First-principles data

Fe2O5P in C2/c; Boltzmann equation in r²SCAN+U (remark: without scattering by spins); κ_lat anisotropy (most conductive over least conductive direction) at room temperature calculated with r2SCAN+U 1.45; lattice thermal conductivity along the least conductive direction at room temperature (r2SCAN+U) 3.37 W/m·K; orientation-averaged phonon thermal conductivity at room temperature from r²SCAN+U Boltzmann transport calculations 4.28 W/m·K
Ga2Sc5Sb(102) surface in I4/mcm; r²SCAN+rVV10; work function Φ 3.73 eV